Computed values

a (112̄0)-oriented ordered Ga₀.₅Al₀.₅As surface (P3̄m1, trigonal) (7.5 Å slab) was studied in MACE-MPA-0 (machine-learned potential), where its surface energy per unit area equals 0.0 J/m^2.